First-principles data

NbPt (Pmmn), (110) surface by r2SCAN => surface energy per unit area 2.22 J/m2